We ran r2SCAN + defect scattering theory on Mg on Si's site near Si on Co's site in cubic CoSi2 [Fm-3m] (remark: not checked against measurements) and found that its specific residual resistivity (dilute limit) is 9.47 μΩ cm per at.%. We ran LAK + defect scattering theory on N at a vacancy of Au near Au on Al's site in monoclinic AuAl [P21/m] (replacing one 2e Al atom whose nearest neighbor is Au at 2.59 Å, cell with β = 92°) (remark: not checked against measurements; may depend on the cell's size; probably only metastable against splitting into two defects) and found that its direction-averaged residual resistivity per atomic percent in the dilute limit is 34.4 μΩ cm per at.%. When interstitial carbon complexed with a vacancy on the yttrium sublattice (C_{i}–V_{Y}) in orthorhombic YSi [Cmcm] (in a hole beside the vacant site) is calculated with PBEsol + defect scattering theory (remark: not checked against measurements; probably only metastable against splitting into two defects), the direction-averaged residual resistivity per atomic percent in the dilute limit is 92.3 μΩ cm per at.%. We ran PBEsol + defect scattering theory on interstitial oxygen complexed with a vacancy on the silicon sublattice (O_{i}–V_{Si}) in cubic RuSi [Pm-3m] (remark: not checked against measurements) and found that its specific residual resistivity (dilute limit) is 42.7 μΩ cm per at.%. When interstitial C next to a vacancy of Ru in RuAl [Pm-3m] is calculated with r2SCAN + defect scattering theory (remark: not checked against measurements), the specific residual resistivity (dilute limit) is 9.58 μΩ cm per at.%. When interstitial nitrogen complexed with a vacancy on the aluminum sublattice (N_{i}–V_{Al}) in cubic PdAl [P213] is calculated with RPBE + defect scattering theory (remark: not checked against measurements; another form may be the real one), the specific residual resistivity (dilute limit) is 51.3 μΩ cm per at.%. We ran LAK + defect scattering theory on interstitial oxygen complexed with a vacancy on the lutetium sublattice (O_{i}–V_{Lu}) in orthorhombic LuSi [Cmcm] (remark: not checked against measurements; probably only metastable against splitting into two defects) and found that its direction-averaged residual resistivity per atomic percent in the dilute limit is 66.3 μΩ cm per at.%. When interstitial carbon complexed with a vacancy on the zirconium sublattice (C_{i}–V_{Zr}) in cubic Zr3Al [Pm-3m] is calculated with LAK + defect scattering theory (remark: not checked against measurements; probably only metastable against splitting into two defects), the specific residual resistivity (dilute limit) is 52.8 μΩ cm per at.%. When interstitial carbon complexed with a vacancy on the aluminum sublattice (C_{i}–V_{Al}) in monoclinic Al8Mo3 [C2/m] (Al(4i) vacancy, first neighbor Mo at 2.55 Å, β = 101°) is calculated with RPBE + defect scattering theory (remark: not checked against measurements; only the initial slope, as a whole at.% may add far less; may not be converged with the cell's size), the direction-averaged residual resistivity per atomic percent in the dilute limit is 1800 μΩ cm per at.%. When interstitial carbon complexed with a vacancy on the lutetium sublattice (C_{i}–V_{Lu}) in cubic Al2Lu [Fd-3m] is calculated with RPBE + defect scattering theory (remark: not checked against measurements; a host atom left its site as it relaxed), the specific residual resistivity (dilute limit) is 55.0 μΩ cm per at.%. When interstitial oxygen complexed with a vacancy on the lithium sublattice (O_{i}–V_{Li}) in cubic Al3Li [Pm-3m] is calculated with LAK + defect scattering theory (remark: not checked against measurements; probably only metastable against splitting into two defects), the specific residual resistivity (dilute limit) is 7.78 μΩ cm per at.%. When N at a vacancy of Ni near Ni on Al's site in cubic NiAl [Pm-3m] is calculated with RPBE + defect scattering theory (remark: not checked against measurements), the specific residual resistivity (dilute limit) is 17.2 μΩ cm per at.%.